First-principles data

Task: estimate the r2SCAN result for orthorhombic Ag2 Ge1 O3 (Cmc21, #36).
Answer: C44 41.9 GPa, C55 16.2 GPa and C66 11.3 GPa

Q: What does HSE06 give for β-HfNI?
A: The calculated band gap is 1.75 eV.

Q: What does r2SCAN+U give for monoclinic Ga1 La2 Mn1 O6 (P21/c, #14)?
A: The hole effective mass at 10° from the c* axis is 0.63 m0, the mh at 10° to [100] is 2.4 m0 and the mh* along b is 2.7 m0.

Task: estimate the r2SCAN+rVV10 shifted to the HSE06 gap result for triclinic C8H17NSSi (P-1, #2).
Answer: direct absorption onset at α = 1 μm⁻¹ 4.00 eV, calculated optical absorption onset relative to Eg 0.12 eV, direct absorption onset at α = 10 μm⁻¹ 4.65 eV, direct absorption coefficient at 589 nm 0.00 per μm and ideal solar cell efficiency η (thickness L = 0.5 μm, direct absorption) 0.0 %

Task: estimate the r2SCAN result for monoclinic In1 Li1 Mo2 O8 (C2/c, #15).
Answer: C11 197 GPa, C12 88.3 GPa, C13 89.1 GPa, C22 180 GPa, C23 81.9 GPa and C33 203 GPa

Task: estimate the r2SCAN+U+rVV10 result for monoclinic I6 Mn2 V1 (C2/m, #12).
Answer: in-plane electron effective mass 0.96 m0, density-of-states mass of conduction electrons 2.8 m0, conduction-band effective DOS at 300 K 1.2e+20 cm^-3, energy separation to the next conduction band of the same spin 0.07 eV, effective mass of a hole (m*h) 1.3 m0 and effective mass of holes within the layers 0.87 m0

Q: What does r2SCAN give for monoclinic Cl1 F1 O1 Sr2 (C2/m, #12)?
A: The effective mass of electrons is 0.50 m0.

Task: estimate the r2SCAN result for Ti4C2BiSb (P-6m2).
Answer: EFG tensor eigenvalue Vzz for C 0.23 ×10²¹ V/m², EFG asymmetry parameter η at the C site 0.00, EFG tensor eigenvalue Vzz for Bi -61.5 ×10²¹ V/m², EFG asymmetry parameter η at the Bi site 0.00, modulus of the bismuth nuclear quadrupole coupling e²Qq/h 627 MHz and frequency of the uppermost Bi NQR line 105 MHz

Q: What does r2SCAN give for tetragonal Ga2 Li4 Pd1 Ru1 (P-4m2, #115)?
A: The hyperbolic spectral bandwidth Δ(ħω) is 0.00 eV and the avg. Im ε_inter for λ from 800 to 2500 nm is 43.

Task: estimate the r2SCAN result for rhombohedral Fe2 Ni1 Y1 (R-3m, #166).
Answer: per-atom electron population of the occupied Y(4d) states 2.4, normalized first moment of the occupied Y 4d projected density of states about EF -2.28 eV, per-atom electron population of the occupied Fe(3d) states 6.7, normalized first moment of the occupied Fe 3d projected density of states about EF -2.68 eV, per-atom electron population of the occupied Ni(3d) states 8.8 and normalized first moment of the occupied Ni 3d projected density of states about EF -2.31 eV

Task: estimate the r2SCAN+rVV10 result for hexagonal Bi2 Ho6 Mn1 (P-62m, #189).
Answer: C11 110 GPa, C12 42.0 GPa, C13 40.6 GPa, C33 79.6 GPa and C44 46.5 GPa

Task: estimate the r2SCAN+rVV10 result for triclinic C12H32Br2CoO10 (P-1, #2).
Answer: per-atom electron population of the occupied O(2p) states 4.5, occupied O 2p band centre relative to the VBM -5.30 eV, per-atom electron population of the occupied Br(4p) states 5.7 and occupied Br 4p band centre relative to the VBM -1.84 eV